Calculated properties

1. EuNaPS4 in P21/m, no. 11: r2SCAN (remark: has imaginary modes; without LO-TO splitting) maximum zone-center phonon frequency (no LO-TO splitting) 576 cm^-1
2. PdBaTeO6 in P312, no. 149, at 300 K: r2SCAN κL 8.2 W m⁻¹ K⁻¹, phonon thermal conductivity of the isotopically pure crystal 8.3 W m⁻¹ K⁻¹, lattice thermal conductivity at a grain size of 100 nm 6.0 W m⁻¹ K⁻¹, lattice thermal diffusivity 4.0 mm²/s, CV per unit volume 2.02 MJ/(m³ K), heat-capacity-weighted phonon–phonon linewidth in per cent of frequency 0.78
3. Sr4AsNTe in Cmcm, no. 63: r2SCAN with spin–orbit coupling (remark: The undoped crystal's own electrons and holes change the coefficient by 10 μV/K or more up to 10¹⁸ per cm³ at 600 K and up to 10¹⁹ at 900 K, and the second set's often at heavier doping and lower temperature too. Those values hang on the gap, and on giving electrons and holes the same relaxation time. r2SCAN usually makes a gap too narrow. HSE06 gives these bands a gap of 1.13 eV) undoped a-axis Seebeck coefficient at 600 K -133 uV/K, undoped a-axis Seebeck coefficient at 900 K -84 uV/K, b-axis Seebeck coefficient αb (undoped, T = 600 K) -354 uV/K, b-axis Seebeck coefficient αb (undoped, T = 900 K) -313 uV/K, intrinsic Seebeck coefficient along the c axis at 600 K -128 uV/K, intrinsic Seebeck coefficient along the c axis at 900 K -79 uV/K
4. α-V2Zn2O7 in C2/c, no. 15, V 2p core-level photoemission, reference: vanadium, in space group 229: r2SCAN binding energy EB (E_VBM = 0) 514.53 eV, XPS binding energy shift 2.43 eV, core-level shift in the initial-state approximation 0.61 eV, final-state contribution to the core-level shift 1.82 eV
5. Bi2DyO4Cl in P4/mmm, no. 123, at 600 K: r2SCAN κL 3.2 W m⁻¹ K⁻¹, phonon thermal conductivity of the isotopically pure crystal 3.2 W m⁻¹ K⁻¹, lattice thermal conductivity at a grain size of 100 nm 2.8 W m⁻¹ K⁻¹, lattice thermal diffusivity 1.4 mm²/s, CV per unit volume 2.37 MJ/(m³ K), heat-capacity-weighted phonon–phonon linewidth in per cent of frequency 6.4
6. AgBiZrS4 in Imma: r2SCAN frequency of the strongest IR mode 129 cm^-1, intensity of the strongest infrared line 1048 km/mol, ΣI_IR 4835 km/mol, highest polar LO phonon frequency 336 cm^-1
7. GaBaH5 in P21, no. 4, conduction electrons: HSE06 with spin–orbit coupling 900 K Seebeck coefficient when doped to 1e+18 carriers per cubic centimeter -647 uV/K, 900 K Seebeck coefficient when doped to 1e+19 carriers per cubic centimeter -449 uV/K, 900 K Seebeck coefficient when doped to 1e+20 carriers per cubic centimeter -255 uV/K, 900 K Seebeck coefficient when doped to 1e+21 carriers per cubic centimeter -94 uV/K
8. Sr6CdHfB6O18 in R-3, no. 148, at 600 K: r2SCAN heat-carrier mean free path (median) 7.6 nm, κ-weighted median phonon speed 2.7 km s⁻¹, median relaxation time of heat-carrying phonons 2.0 ps
9. Gd2Mo3O12 in P-421m, O 1s core level, reference: IrO2, in space group 136: r2SCAN binding energy EB (E_VBM = 0) 527.98 eV, XPS binding energy shift -2.02 eV, core-level shift in the initial-state approximation -3.53 eV, final-state contribution to the core-level shift 1.51 eV
10. TiLaSbO6 in P-31c, no. 163: HSE06 electronic dielectric constant 3.96, refractive index n 1.99, double refraction 0.151, normal-incidence reflectivity from ε∞ 0.110, αe 14.5 Å³ per formula unit
11. NaBS2 in R-3c, no. 167, p-type conduction: HSE06 with spin–orbit coupling 300 K Seebeck coefficient when doped to 1e+18 carriers per cubic centimeter 517 uV/K, 300 K Seebeck coefficient when doped to 1e+19 carriers per cubic centimeter 323 uV/K, 300 K Seebeck coefficient when doped to 1e+20 carriers per cubic centimeter 158 uV/K, 300 K Seebeck coefficient when doped to 1e+21 carriers per cubic centimeter 52 uV/K
12. GaTa2C MAX phase in P63/mmc, no. 194: r2SCAN single-axis rms displacement u_rms (Ta, 298 K) 0.052 Å, single-axis rms displacement u_rms (Ga, 298 K) 0.084 Å, single-axis rms displacement u_rms (C, 298 K) 0.061 Å
13. Cu2HgO4 in I41/a: r2SCAN specific heat (300 K) 0.350 J/(g K)
14. aravaipaite (Pb3AlF9·H2O) in P-1, no. 2: r2SCAN highest polar LO phonon frequency 3510 cm^-1
15. cotunnite HfO2 in Pnma, no. 62: r2SCAN frequency of the strongest IR mode 264 cm^-1, intensity of the strongest infrared line 812 km/mol, ΣI_IR 2753 km/mol, highest polar LO phonon frequency 706 cm^-1
16. NiFeTi2Sb2 in R3m, no. 160: r2SCAN static relative permittivity 31